First-principles data

Task: estimate the r2SCAN+rVV10//rev-vdW-DF2 result for the CHCCHCHC adsorbate on Pt(111) (remark: the same calculation in rev-vdW-DF2 missed its lab check).
Answer: formation energy (against CH4(g) and H2(g)) 5.79 eV

Task: estimate the optB88-vdW//rev-vdW-DF2 result for the SiH2I adsorbate on the CoSi(100) slab with mixed Co–Si termination and a pre-existing I adlayer of 5.1 atoms/nm² (1.17 nm² cell) (remark: the same calculation in rev-vdW-DF2 missed its lab check on clean surfaces; the search may have missed a lower arrangement of the layer).
Answer: formation energy (against SiH4(g), HI(g) and H2(g)) -0.44 eV and change in adsorption energy from the clean surface (positive if weaker) 2.10 eV

Task: estimate the r²SCAN result for La_Si near the interface of SiO2 with the polar (0001) and (000-1) faces of 4H-SiC (3.0 Å into the amorphous SiO2 from interface 2, the C face, (000-1), of 4H-SiC against SiO2, at a site bonded to 1 C + 3 O, Fermi level at the VBM of 4H-SiC, against double hcp La and Si) (remark: one site in one model; includes a wider rearrangement of the stack; not checked against measurements).
Answer: formation energy (charge -1) 2.80 eV

Q: What does rev-vdW-DF2 give for atomic H on Br-precovered Mo(321) (6.3 Br/nm²) (1.11 nm² cell) (remark: this method missed its lab check on clean surfaces)?
A: The formation energy (against H2(g)) is -0.65 eV and the change in adsorption energy from the clean surface (positive if weaker) is 0.11 eV.

Task: estimate the HSE06 (relaxed in HSE06) result for interstitial F in amorphous Ga-Zn-O with an Ga/Zn atomic ratio of 5/1 (at a site where it rests at charge -1 as a fluoride ion, with F bonded to Ga at 2.09 Å, Ga at 2.10 Å, Ga at 2.23 Å, Ga at 2.30 Å, Fermi level at the conduction band minimum, against ½F2) (remark: a learned potential made the glass; not checked against measurements; one site in one model).
Answer: formation energy (charge -1) -3.53 eV

Task: estimate the rev-vdW-DF2 result for atomic H adsorbed on Rh(111) precovered with 1.9 hfac per nm² (1.57 nm² cell, hfac: hexafluoroacetylacetonate) (remark: this method missed its lab check on clean surfaces).
Answer: formation energy (against H2(g)) -0.46 eV

Q: What does optB88-vdW//rev-vdW-DF2 give for CH2 adsorbed on Si-terminated CoSi2(111) precovered with 2.7 Co per nm² (1.12 nm² cell) (remark: the same calculation in rev-vdW-DF2 missed its lab check on clean surfaces)?
A: The formation energy (against CH4(g) and H2(g)) is 0.84 eV and the change in adsorption energy from the clean surface (positive if weaker) is 0.04 eV.

Q: What does HISS give for a Si vacancy near the relaxed Si0.5Ge0.5(001)/SiO2 interface (4.9 Å into the Si0.5Ge0.5 from interface 2, at a site bonded to 2 Ge + 2 Si, Fermi level at the VBM of Si0.5Ge0.5, against Si) (remark: one site in one model; the defect moves or rebonds away from this site; its rebonding leaves an atom further out short of a bond; not checked against measurements)?
A: The formation energy (charge -2) is 4.10 eV.

Task: estimate the DD-PBE0 result for an H-occupied O vacancy in amorphous In-Sn oxide with In:Sn = 5:1 (mean over sites, Fermi level at the conduction band minimum, against ½O2 and ½H2) (remark: a learned potential made the glass; not checked against measurements; some of its traps are shallow in r2SCAN, and may ionise in a larger cell; at some sites another trap is over 1 eV lower).
Answer: formation energy (charge -1) 4.80 eV

Task: estimate the r2SCAN+rVV10//rev-vdW-DF2 result for SiH2OC(CH3)(CHC(CH3)(O)) adsorbed on the Ru(10-11) surface (remark: the same calculation in rev-vdW-DF2 missed its lab check; some starts fell apart, so it may be short-lived).
Answer: formation energy (against CH4(g), H2O(g), SiH4(g) and H2(g)) 1.61 eV

Task: estimate the rev-vdW-DF2 result for CCCHCCF adsorbed on Al/Cu-terminated θ-CuAl2(101) (remark: this method missed its lab check).
Answer: formation energy (against CH4(g), HF(g) and H2(g)) 8.70 eV

Task: estimate the HISS result for interstitial In near the a-Al2O3/a-InGaZn4O7 interface (0.7 Å into the amorphous InGaZn4O7 from interface 2, bonded to 5 O at charge +3, bonded to 5 O at charge +1, Fermi level at the VBM of amorphous InGaZn4O7, against tetragonal In) (remark: one site in one model; includes a wider rearrangement of the stack; the defect moves or rebonds away from this site; a hybrid's energy for a metal is a doubtful reference; not checked against measurements).
Answer: formation energy (charge +2) -4.84 eV and formation energy (charge +1) -1.71 eV

Task: estimate the optB88-vdW//rev-vdW-DF2 result for the SiH2Cl adsorbate on the NiSi(111) slab with mixed Ni–Si termination and a pre-existing Cl adlayer of 6.9 atoms/nm² (1.16 nm² cell) (remark: the same calculation in rev-vdW-DF2 missed its lab check on clean surfaces).
Answer: formation energy (against SiH4(g), HCl(g) and H2(g)) -1.13 eV and change in adsorption energy from the clean surface (positive if weaker) 0.70 eV

Q: What does HISS give for a single oxygen vacancy near the interface between (100)-oriented orthorhombic Hf0.5Zr0.5O2 and the amorphous Al2O3 beneath it (5.9 Å into the orthorhombic Hf0.5Zr0.5O2 from interface 1, at a site bonded to 1 Hf + 2 Zr, Fermi level at the VBM of orthorhombic Hf0.5Zr0.5O2, against O2 molecules) (remark: one site in one model; not checked against measurements)?
A: The formation energy (charge +1) is 2.01 eV, the formation energy (charge 0) is 6.81 eV, the formation energy (charge -1) is 12.65 eV and the formation energy (charge -2) is 18.43 eV.

Task: estimate the RPBE//rev-vdW-DF2 result for adsorbed SiFN(CH3)2 on Si/Ti-terminated Ti5Si3(0001) (remark: the same calculation in rev-vdW-DF2 missed its lab check; the program warned about an electronic state).
Answer: formation energy (against CH4(g), NH3(g), SiH4(g), HF(g) and H2(g)) -0.08 eV

Q: What does RPBE//rev-vdW-DF2 give for C2 adsorbate on RuSi(110) in the CsCl structure, terminated by both Ru and Si, carrying 12.3 preadsorbed Si per nm² (0.97 nm² cell) (remark: the same calculation in rev-vdW-DF2 missed its lab check on clean surfaces; the surface itself rearranges)?
A: The formation energy (against CH4(g) and H2(g)) is 4.42 eV and the change in adsorption energy from the clean surface (positive if weaker) is -0.50 eV.

Q: What does HSE06 give for interstitial H near the interface of amorphous La2O3 on amorphous HfO2 (0.1 Å into the amorphous La2O3 from interface 1, bonded to 1 O at charge +1, bonded to 1 Hf + 2 La at charge -1, Fermi level at the VBM of amorphous La2O3, against H2 molecules) (remark: one site in one model; not checked against measurements)?
A: The formation energy (charge +1) is -2.97 eV and the formation energy (charge -1) is 3.25 eV.

Task: estimate the HISS result for interstitial O near the interface of amorphous ZrO2 on amorphous Al2O3 (3.2 Å into the amorphous ZrO2 from interface 2, bonded to 2 O at charge +2, bonded to 3 Zr at charge -2, Fermi level at the VBM of amorphous ZrO2, against O2 molecules) (remark: one site in one model; the defect moves or rebonds away from this site; its depth differs with its charge; not checked against measurements).
Answer: formation energy (charge -1) 3.26 eV

Task: estimate the r²SCAN result for Cl interstitial in amorphous In-Ga-Zn-O (In:Ga:Zn = 3:1:1) (at a site where it rests at charge -1 as a chloride ion, with Cl bonded to Ga at 2.47 Å, In at 2.68 Å, In at 2.92 Å, Fermi level at the conduction band minimum, against ½Cl2) (remark: a learned potential made the glass; not checked against measurements; one site in one model).
Answer: formation energy (charge -1) -0.14 eV

Task: estimate the HISS result for the Ga_Al centre near the interface of Al2O3-capped Al0.25Ga0.75N(0001) (0.9 Å into the amorphous Al2O3 from interface 2, the N face, (000-1), of Al0.25Ga0.75N against Al2O3, at a site bonded to 1 N + 3 O, Fermi level at the VBM of Al0.25Ga0.75N, against α-Ga and fcc Al) (remark: one site in one model; a hybrid's energy for a metal is a doubtful reference; not checked against measurements).
Answer: formation energy (charge +1) 2.77 eV and formation energy (charge 0) 2.68 eV

Task: estimate the HISS result for In-site P near the Al2O3/InP(001) interface with indium-terminated InP (0.4 Å into the InP from interface 1, the upper cation-terminated (001) face of InP against Al2O3, at a site bonded to 3 O + 2 P, Fermi level at the VBM of InP, against black P and tetragonal In) (remark: one site in one model; a charge may be bound only by the small cell; a hybrid's energy for a metal is a doubtful reference; not checked against measurements).
Answer: formation energy (charge 0) 1.99 eV

Q: What does HSE06 give for interstitial O near the a-La2O3/a-SiO2 interface (4.4 Å into the amorphous La2O3 from interface 1, bonded to 2 La + 1 Si at charge +2, bonded to 2 La + 1 Si at charge -2, Fermi level at the VBM of amorphous La2O3, against O2 molecules) (remark: one site in one model; includes a wider rearrangement of the stack; the defect moves or rebonds away from this site; its depth differs with its charge; not checked against measurements)?
A: The formation energy (charge -2) is 3.30 eV.

Task: estimate the r²SCAN result for N_O near the a-Al2O3/a-In3GaZn2O8 interface (5.3 Å into the amorphous Al2O3 from interface 1, at a site bonded to 4 Al, Fermi level at the VBM of amorphous In3GaZn2O8, against N2 molecules and O2 molecules) (remark: one site in one model; not checked against measurements).
Answer: formation energy (charge +1) 4.68 eV, formation energy (charge 0) 5.11 eV and formation energy (charge -1) 6.31 eV

Task: estimate the r²SCAN result for a substitutional nitrogen impurity (N_O) in an amorphous oxide of Ga and Zn in the atomic ratio 1:1 (at an O site originally bonded to Ga at 1.85 Å, Ga at 1.89 Å, Zn at 2.12 Å, Zn at 2.25 Å, Fermi level at the conduction band minimum, against ½N2 and ½O2) (remark: a learned potential made the glass; not checked against measurements, and a related check on crystals missed; one site in one model).
Answer: formation energy (charge -1) 3.71 eV